{"formula": "MgO0.86N0.1/GaN insulator-semiconductor interface", "xc": "r²SCAN", "remark": "a learned potential made the glass", "ρ (insulator) [g cm⁻³]": 2.930, "insulator ε∞": 3.139}
{"formula": "Dy0.9Al0.1O1.5/GaN insulator-semiconductor interface", "xc": "r²SCAN", "remark": "a learned potential made the glass", "ρ (insulator) [g cm⁻³]": 7.736, "insulator ε∞": 3.691}
{"formula": "amorphous Hf0.7Ti0.3O2 on 4H-SiC", "xc": "r²SCAN", "remark": "a learned potential made the glass", "ρ (insulator) [g cm⁻³]": 7.440, "insulator ε∞": 4.368}
{"formula": "Lu0.8Si0.2O1.6/4H-SiC insulator-semiconductor interface", "xc": "r²SCAN", "remark": "a learned potential made the glass", "ρ (insulator) [g cm⁻³]": 7.930, "insulator ε∞": 3.351}
{"formula": "MgO/SiGe insulator-semiconductor interface", "xc": "r²SCAN", "remark": "a learned potential made the glass; this method failed its lab check", "ρ (insulator) [g cm⁻³]": 2.906, "insulator ε∞": 2.899}
{"formula": "Ca2Ga2O5/4H-SiC insulator-semiconductor interface", "xc": "r²SCAN", "remark": "a learned potential made the glass", "ρ (insulator) [g cm⁻³]": 3.841, "insulator ε∞": 3.170}
{"formula": "Be0.9Er0.1O1.05/Ge insulator-semiconductor interface", "xc": "r²SCAN", "remark": "a learned potential made the glass; this method failed its lab check", "ρ (insulator) [g cm⁻³]": 3.531, "insulator ε∞": 2.819}
{"formula": "Ta0.7Hf0.3O2.35/1L-MoS2 insulator-semiconductor interface", "xc": "r²SCAN", "remark": "a learned potential made the glass; this method failed its lab check", "ρ (insulator) [g cm⁻³]": 7.261, "insulator ε∞": 3.925}
{"formula": "Be0.6Y0.4O1.2/GaN insulator-semiconductor interface", "xc": "r²SCAN", "remark": "a learned potential made the glass", "ρ (insulator) [g cm⁻³]": 4.025, "insulator ε∞": 3.315}
{"formula": "amorphous Si1O1.45N0.36 on InAs", "xc": "r²SCAN", "remark": "a learned potential made the glass; this method failed its lab check", "ρ (insulator) [g cm⁻³]": 2.407, "insulator ε∞": 2.474}
{"formula": "In0.8Ta0.2O1.7/AlGaAs2 insulator-semiconductor interface", "xc": "r²SCAN", "remark": "a learned potential made the glass; this method failed its lab check", "ρ (insulator) [g cm⁻³]": 6.940, "insulator ε∞": 4.196}
{"formula": "Mg0.9Zr0.1O1.1/GaN insulator-semiconductor interface", "xc": "r²SCAN", "remark": "a learned potential made the glass", "ρ (insulator) [g cm⁻³]": 3.234, "insulator ε∞": 3.061}
{"formula": "Si0.9Mg0.1O1.9/4H-SiC insulator-semiconductor interface", "xc": "r²SCAN", "remark": "a learned potential made the glass", "ρ (insulator) [g cm⁻³]": 2.335, "insulator ε∞": 2.215}
{"formula": "amorphous MgZrO3 on GaN", "xc": "r²SCAN", "remark": "a learned potential made the glass", "ρ (insulator) [g cm⁻³]": 4.395, "insulator ε∞": 3.787}
{"formula": "Hf0.9Lu0.1O1.95/Si insulator-semiconductor interface", "xc": "r²SCAN", "remark": "a learned potential made the glass; this method failed its lab check", "ρ (insulator) [g cm⁻³]": 9.032, "insulator ε∞": 4.056}
{"formula": "Al0.6Ti0.4O1.24N0.31/GaN insulator-semiconductor interface", "xc": "r²SCAN", "remark": "a learned potential made the glass", "ρ (insulator) [g cm⁻³]": 3.210, "insulator ε∞": 4.078}